First-principles data

## an isolated pair of neutral Ge and Ir atoms, lowest electronic state found, relative to the separate atoms
scalar-relativistic r²SCAN results
remark: not checked against measurements
V(r = 0.8 Å): 493.9 eV
V(r = 0.9 Å): 300.7 eV

## an isolated pair of neutral Ne and Mn atoms, lowest electronic state found, relative to the separate atoms
scalar-relativistic LDA results
remark: not checked against measurements
V(r = 0.125 Å): 12083.4 eV
V(r = 0.15 Å): 8740.7 eV
V(r = 0.2 Å): 4971.0 eV
V(r = 0.25 Å): 3097.2 eV
V(r = 0.3 Å): 2079.7 eV
V(r = 0.35 Å): 1462.1 eV

## H + Sb system (two neutral atoms in free space), lowest state found, E(AB) − E(A) − E(B)
scalar-relativistic Hartree-Fock results
remark: not checked against measurements
V(r = 1.2 Å): 2.600 eV
V(r = 1.3 Å): 0.656 eV
V(r = 1.4 Å): -0.531 eV

## C + Zn system (two neutral atoms in free space), lowest state found, E(AB) − E(A) − E(B)
scalar-relativistic PBE0 results
remark: not checked against measurements
V(r = 0.125 Å): 8703.6 eV
V(r = 0.15 Å): 6293.0 eV
V(r = 0.2 Å): 3565.5 eV
V(r = 0.25 Å): 2201.1 eV
V(r = 0.3 Å): 1460.3 eV
V(r = 0.35 Å): 1022.1 eV

## Sr + Sb system (two neutral atoms in free space), lowest state found, E(AB) − E(A) − E(B)
scalar-relativistic r²SCAN results
remark: not checked against measurements
V(r = 1.3 Å): 77.74 eV
V(r = 1.4 Å): 53.75 eV
V(r = 1.5 Å): 37.14 eV
V(r = 1.6 Å): 25.68 eV
V(r = 1.8 Å): 12.22 eV
V(r = 2 Å): 5.404 eV

## Ge + Rb system (two neutral atoms in free space), lowest state found, E(AB) − E(A) − E(B)
scalar-relativistic Hartree-Fock results
remark: not checked against measurements
V(r = 0.7 Å): 598.0 eV
V(r = 0.8 Å): 355.3 eV
V(r = 0.9 Å): 224.7 eV
V(r = 1 Å): 148.9 eV
V(r = 1.1 Å): 101.3 eV
V(r = 1.2 Å): 69.80 eV

## an isolated pair of neutral Ar and Te atoms, lowest electronic state found, relative to the separate atoms
scalar-relativistic LDA results
remark: not checked against measurements
V(r = 1.2 Å): 77.54 eV
V(r = 1.3 Å): 52.36 eV
V(r = 1.4 Å): 35.02 eV
V(r = 1.5 Å): 23.25 eV
V(r = 1.6 Å): 15.35 eV
V(r = 1.8 Å): 6.589 eV

## O + Lu system (two neutral atoms in free space), lowest state found, E(AB) − E(A) − E(B)
scalar-relativistic LDA results
remark: not checked against measurements
V(r = 0.2 Å): 8983.5 eV
V(r = 0.25 Å): 5469.5 eV
V(r = 0.3 Å): 3547.0 eV
V(r = 0.35 Å): 2369.0 eV
V(r = 0.4 Å): 1623.7 eV
V(r = 0.45 Å): 1144.6 eV

## an isolated pair of neutral Tc and Cd atoms, lowest electronic state found, relative to the separate atoms
scalar-relativistic r²SCAN results
remark: not checked against measurements; r2SCAN's free Tc atom has a configuration that isn't the lowest in CCSD(T)
V(r = 1.1 Å): 141.9 eV
V(r = 1.2 Å): 94.08 eV
V(r = 1.3 Å): 63.16 eV
V(r = 1.4 Å): 42.73 eV
V(r = 1.5 Å): 29.04 eV
V(r = 1.6 Å): 19.51 eV

## Tc + Ag system (two neutral atoms in free space), lowest state found, E(AB) − E(A) − E(B)
scalar-relativistic Hartree-Fock results
remark: not checked against measurements
V(r = 1.4 Å): 41.06 eV
V(r = 1.5 Å): 28.35 eV
V(r = 1.6 Å): 19.98 eV
V(r = 1.8 Å): 9.102 eV
V(r = 2 Å): 4.021 eV
V(r = 2.2 Å): 1.560 eV

## Ca + Ni system (two neutral atoms in free space), lowest state found, E(AB) − E(A) − E(B)
scalar-relativistic MP2 results
remark: not checked against measurements
V(r = 0.2 Å): 10464.4 eV
V(r = 0.25 Å): 6436.7 eV
V(r = 0.3 Å): 4126.9 eV
V(r = 0.35 Å): 2773.4 eV
V(r = 0.4 Å): 1952.6 eV
V(r = 0.45 Å): 1426.4 eV

## an isolated pair of neutral Ag and Lu atoms, lowest electronic state found, relative to the separate atoms
scalar-relativistic r²SCAN results
remark: not checked against measurements
V(r = 0.9 Å): 379.8 eV
V(r = 1 Å): 230.7 eV
V(r = 1.1 Å): 143.8 eV
V(r = 1.2 Å): 91.22 eV
V(r = 1.3 Å): 58.41 eV
V(r = 1.4 Å): 37.49 eV

## Fe + I system (two neutral atoms in free space), lowest state found, E(AB) − E(A) − E(B)
scalar-relativistic r²SCAN results
remark: not checked against measurements
V(r = 0.3 Å): 8572.3 eV
V(r = 0.35 Å): 5793.4 eV
V(r = 0.4 Å): 4058.4 eV
V(r = 0.45 Å): 2920.7 eV
V(r = 0.5 Å): 2097.3 eV
V(r = 0.6 Å): 1124.7 eV

## Al + Zr system (two neutral atoms in free space), lowest state found, E(AB) − E(A) − E(B)
scalar-relativistic r²SCAN results
remark: not checked against measurements
V(r = 0.2 Å): 9723.3 eV
V(r = 0.25 Å): 5995.1 eV
V(r = 0.3 Å): 3903.8 eV
V(r = 0.35 Å): 2679.6 eV
V(r = 0.4 Å): 1924.8 eV
V(r = 0.45 Å): 1422.2 eV

## Rb + Ta system (two neutral atoms in free space), lowest state found, E(AB) − E(A) − E(B)
scalar-relativistic ωB97M-V results
remark: not checked against measurements; lacks spin-orbit coupling, which matters here
V(r = 1.1 Å): 146.7 eV
V(r = 1.2 Å): 97.31 eV
V(r = 1.3 Å): 65.35 eV
V(r = 1.4 Å): 43.99 eV
V(r = 1.5 Å): 29.78 eV
V(r = 1.6 Å): 20.20 eV

## an isolated pair of neutral N and Y atoms, lowest electronic state found, relative to the separate atoms
scalar-relativistic CCSD(T) results
remark: not checked against measurements
V(r = 1 Å): 38.41 eV
V(r = 1.1 Å): 20.85 eV
V(r = 1.2 Å): 10.46 eV
V(r = 1.3 Å): 4.222 eV
V(r = 1.4 Å): 0.444 eV
V(r = 1.5 Å): -1.802 eV